DFT results

O2 on a (2×2)-O overlayer at fcc hollows on Pt(111), θ_O = 1/4 ML (molecular adsorption, coverage 0.94 nm⁻²) was studied in rev-vdW-DF2, where its shortest bond from adsorbate O to surface Pt equals 2.09 Å.